DFT results

Formula  Space group  System  Method  Result
Al₂AsBi  R3m  -  DFT-LDA  density 5.268 g/cm³; mean distance to the nearest neighbour 2.522 Å; lattice constant a 4.215 Å; lattice constant c 20.76 Å; mean distance from the As site to its 4 nearest neighbours 2.514 Å
Zr4AlSn  P-6m2  -  PET-OMAD-S (machine-learned potential)  formation energy -0.5 eV per atom
NiSi  P2₁3  same cell size and shape as IrSi  DFT (PBE)  density of states within about 0.2 eV of the Fermi level 0.407 states/eV per atom
Nb₅MoC₃B₃  P3m1  -  DFT (r2SCAN)  volume 12 Å³ per atom